Zn3S2Se (P3m1) was studied in r²SCAN0+D4, where its calculated band-gap energy equals 3.44 eV.
Within revPBE, TiNaAs (P4/nmm) is found to have a calculated band-gap energy of 0.00 eV.
Fe4PbSrO6 (Cmmm) was studied in DFT (PBE), where its calculated band-gap energy equals 0.00 eV.
TiHf2O6 (P-3m1) (P = 20 GPa) was studied in DFT (PBEsol), where its calculated band-gap energy equals 2.00 eV.
Within PBE+D3, Cu2La (P6/mmm) (-1.5% biaxial strain parallel to (11-20)) is found to have a calculated band-gap energy of 0.00 eV.
TiSiO4 (F-43m) ([110], [001] shear strain component = +3.6%) was studied in DFT (PBEsol), where its calculated band-gap energy equals 4.00 eV.
Within rSCAN, Mo3W2TaN6 (P3m1) (-0.75% biaxial strain parallel to (11-20)) is found to have a calculated band-gap energy of 0.00 eV.
ordered Ga0.5Al0.5Sb (Pmn21) was studied in revPBE, where its calculated band-gap energy equals 0.53 eV.
Within HSE06@PBE, Li3SbS3 (R3c) is found to have a calculated band-gap energy of 3.27 eV.
AlGa2InAs4 (Pm) was studied in DFT (PBE), where its calculated band-gap energy equals 0.55 eV.
Within HSE06 hybrid DFT, Pb3SnTi2O9 (Cm) is found to have a calculated band-gap energy of 3.55 eV.
A 2D form of ReMoSe4 (in-plane ε_xx = ε_yy = -0.75%) was studied in PW91, where its calculated band-gap energy equals 0.00 eV.
Within HSE06@PBE, In3GaO6 (R3) is found to have a calculated band-gap energy of 2.59 eV.
PbGeSSe (Pm) was studied in PBE0@PBE, where its calculated band-gap energy equals 1.19 eV.
Within DFT (PBE), In3Sb2As (P3m1) ([0001], [11-20] shear strain component = +1.5%) is found to have a calculated band-gap energy of 0.00 eV.
ordered Ga0.5Al0.5N (P3m1) (-2.25% [11-20] uniaxial strain) was studied in PBE+SOC, where its calculated band-gap energy equals 3.07 eV.